- 2H delafossite CuInO2, (0001) in-plane biaxial strain of -3.6%: LDA lowest Γ-point phonon frequency excluding acoustic modes (imaginary reported as negative) 38.86 cm-1
- YScAl2P4 (space group R-3m, #166): PET-OMAD-S (machine-learned potential) lowest Γ-point phonon frequency excluding acoustic modes (imaginary reported as negative) 42.88 cm-1
- InP (space group P63mc, #186), with the lattice vectors of InAs: PBE lowest Γ-point phonon frequency excluding acoustic modes (imaginary reported as negative) 55.53 cm-1
- Os (space group P63/mmc), +3% biaxial strain in the (11-20) plane, other dimensions held: PBE lowest Γ-point phonon frequency excluding acoustic modes (imaginary reported as negative) 143.2 cm-1
- In3AsSb2 (space group Imm2, #44): vdW-DF-C09 lowest Γ-point phonon frequency excluding acoustic modes (imaginary reported as negative) 35.07 cm-1
- monoclinic InSe (space group C2/m, #12): PBE+D3(BJ) lowest Γ-point phonon frequency excluding acoustic modes (imaginary reported as negative) 50.55 cm-1
- LaLuN2 (space group P4/mmm): MACE-MPA-0 (machine-learned potential) lowest Γ-point phonon frequency excluding acoustic modes (imaginary reported as negative) -201.5 cm-1
- GaSBr, sheet, +0.5% biaxial strain in its plane: PBEsol (remark: doubtful) lowest Γ-point phonon frequency excluding acoustic modes (imaginary reported as negative) 27.30 cm-1